{"compound": "In-Ga-O in the amorphous phase (In:Ga at. ratio 1:2)", "system": "O atom (of a hydroxyl; neighbours Ga at 2.08 Å (which has 5 O), Ga at 2.13 Å (5 O), In at 2.20 Å (6 O); H at 1.000 Å; 1.0 Å from the defect) at interstitial H (charge +1; as a hydroxyl; nearest metals In at 2.5 Å, In at 2.5 Å, In at 2.7 Å, Ga at 2.7 Å and Ga at 2.7 Å)", "method": "LAK ΔSCF on r2SCAN geometries", "remark": "a learned potential made the glass; without the cell's charged background, about 0.2 eV higher per unit of positive charge", "ΔBE(O 1s) relative to the O mean in the defect-free film [eV]": 1.09}